DFT results

[RPBE//rev-vdW-DF2] SiH3 adsorbed on the Si-terminated (111) face of CoSi2 after preadsorption of 5.4 CH3 species per nm², slab cell with a surface area of 1.12 nm² (remark: the same calculation in rev-vdW-DF2 missed its lab check on clean surfaces; the surface itself rearranges): formation energy with SiH4(g) and H2(g) as reference states = -0.18 eV, change in adsorption energy relative to the clean surface (positive = weaker binding) = 0.28 eV
[hybrid DFT (HSE06)] C interstitial near the amorphous HfO2/amorphous InGaZn4O7 interface, 6.0 Å into the amorphous InGaZn4O7 from interface 2, bonded to 3 O at charge +4, Fermi level at the VBM of amorphous InGaZn4O7, against graphite (remark: one site in one model; includes a wider rearrangement of the stack; not converged with the cell's size; not checked against measurements): defect formation energy E_f for q = +4 = -9.02 eV
[RPBE//rev-vdW-DF2] atomic N adsorbed on Mo(110) precovered with 8.9 Cl per nm², 1.12 nm² cell (remark: the same calculation in rev-vdW-DF2 missed its lab check on clean surfaces; the layer rearranges into a higher form than its reference, and a lower one may exist): formation energy with NH3(g) and H2(g) as reference states = 0.45 eV, change in adsorption energy relative to the clean surface (positive = weaker binding) = 1.03 eV
[optB88-vdW//rev-vdW-DF2] HCOO on acac-precovered Ru(0001) (2.5 acac/nm²), 1.59 nm² cell, acac: acetylacetonate (remark: the same calculation in rev-vdW-DF2 missed its lab check on clean surfaces): formation energy referenced to gas-phase H2O, CH4 and H2 = 0.37 eV
[r²SCAN+rVV10//rev-vdW-DF2] ZrCp2Cl adsorbed on Al-terminated D023-ZrAl3(110) (remark: the same calculation in rev-vdW-DF2 missed its lab check; some starts fell apart, so it may be short-lived): formation energy relative to Zr(s), CH4(g), HCl(g) and H2(g) = 8.00 eV
[DD-PBE0] O-vacancy defect in a-Al-Sn-Zn-O of metal composition Al:Sn:Zn = 1:2:4 (atomic), site-averaged, EF at the CBM, relative to ½O2 (remark: a learned potential made the glass; not checked against measurements): E^f (q = +2) = 4.79 eV, E^f (q = 0) = 3.34 eV
[r²SCAN+rVV10//rev-vdW-DF2] Hf(CH3O)(MeCp) adsorbed on Hf/N-terminated HfN(100) (remark: the same calculation in rev-vdW-DF2 missed its lab check): formation energy relative to Hf(s), CH4(g), H2O(g) and H2(g) = 4.29 eV
[optB88-vdW//rev-vdW-DF2] Hf(CH3O)(MeCp)2 adsorbed on Si-terminated HfSi(210) (axes b < c < a) (remark: the same calculation in rev-vdW-DF2 missed its lab check): formation energy relative to Hf(s), CH4(g), H2O(g) and H2(g) = 8.29 eV